Calculated properties

At the optB88-vdW//r2SCAN+rVV10 level, the reaction [C6H6N]* + Hf(MeCp)2Me(OMe) → Me* + [C6H6N]Hf(MeCp)2(OMe) (Hf(MeCp)2Me(OMe) = methoxo(methyl)bis(methylcyclopentadienyl)hafnium) at a full inhibitor layer of aniline (bound by aniline → C6H6N* + ½ H2; 5.4 per nm²), less one molecule per cell, on clean (111) facet of Cu (slab cell with a surface area of 1.48 nm²) (remark: not checked against measurements; a surface atom is drawn up, over an unknown barrier; from a constrained structure, not a true saddle; the top may be a constrained point on the way into the layer) shows a transition-state level, with the zero of energy at the separated reactants of 1.23 eV. At the rev-vdW-DF2//r2SCAN+rVV10 level, the reaction MoF6 → MoF5* + F* at a full inhibitor layer of aniline (bound by aniline → C6H6N* + ½ H2; 2.7 per nm²), less one molecule per cell, on bare W(110) (1.48 nm² cell) (remark: not checked against measurements; an unconfirmed saddle) shows a transition-state level, with the zero of energy at the separated reactants of -3.92 eV, an activation energy from the adsorbed state of 0.10 eV and a ΔE‡ shift of the TS level by the inhibitor (inhibited − uninhibited, best site on each) of -1.31 eV. According to r2SCAN+rVV10, the reaction MoCl5 → MoCl4* + Cl* at a full inhibitor layer of methanesulfonic acid (bound by MeSO3H → CH3SO3* + ½ H2; 5.6 per nm²) on clean TiN(100) (slab cell with a surface area of 1.78 nm²) (remark: not checked against measurements; from a constrained structure, not a true saddle) has a transition-state level, with the zero of energy at the separated reactants of 3.63 eV and a ΔE‡ shift of the TS level by the inhibitor (inhibited − uninhibited, best site on each) of 9.26 eV. At the optB88-vdW//r2SCAN+rVV10 level, the reaction Hf(NMe2)4 → Hf(NMe2)3* + NMe2* (Hf(NMe2)4 = tetrakis(dimethylamido)hafnium) at a full inhibitor layer of aniline (bound by aniline + OH* → C6H6N* + H2O; 4.6 per nm²) on (-111) facet of monoclinic HfO2 bearing 2.3 terminal and 2.3 bridging hydroxyl (OH) groups per square nanometer (slab cell with a surface area of 1.31 nm²) (remark: not checked against measurements; from a constrained structure, not a true saddle; the inhibitors move aside, over an unknown barrier) shows a transition-state level, with the zero of energy at the separated reactants of 11.46 eV, an activation energy from the adsorbed state of 12.31 eV and a ΔE‡ shift of the TS level by the inhibitor (inhibited − uninhibited, best site on each) of 13.55 eV. According to r2SCAN+rVV10, the reaction [C4H6O2]H* + RuO4 → [C4H6O2]ORuO2(OH)* at a full inhibitor layer of butanoic acid (bound by nPrCOOH → C4H7O2* + ½ H2; 6.3 per nm²) on clean (0001) facet of Ru (slab cell with a surface area of 1.57 nm²) (remark: not checked against measurements; an unconfirmed saddle) has a transition-state level, with the zero of energy at the separated reactants of 0.56 eV. According to HSE06-D3(BJ)//r2SCAN+rVV10, the reaction O-H* + Ru(tmm)(CO)3 → O-Ru(CO)3(tmm·H)* (Ru(tmm)(CO)3 = tricarbonyl(trimethylenemethane)ruthenium) at a full inhibitor layer of phenol (bound by phenol + OH* → C6H5O* + H2O; 4.1 per nm²), less one molecule per cell, on amorphous SiO2 with 4.1 OH/nm² (slab cell with a surface area of 1.45 nm²) (remark: not checked against measurements; from a constrained structure, not a true saddle; one patch of a glass that a learned potential made; the slab has a lower form) has a transition-state level, with the zero of energy at the separated reactants of 1.46 eV, an activation energy from the adsorbed state of 2.13 eV and a ΔE‡ shift of the TS level by the inhibitor (inhibited − uninhibited, best site on each) of 1.34 eV.